Calculated properties

Q: What does r2SCAN give for the O_i–O_i center in beta-N4Si3 (#176) (charge -2, on the N site with 3 Si at 1.73 to 1.74 Å)?
A: The Bader charge of N (mean over 2 atoms 3.0 Å from the defect's centre) is -2.28 e, the Bader charge of N (mean over 2 atoms 3.1 Å from the defect's centre) is -2.29 e, the Bader charge of Si (one atom 3.1 Å from the defect's centre) is 3.09 e, the Bader charge of N (one atom 3.4 Å from the defect's centre) is -2.30 e, the Bader charge of Si (one atom 3.6 Å from the defect's centre) is 3.08 e and the Bader charge of Si (one atom 4.5 Å from the defect's centre) is 3.09 e.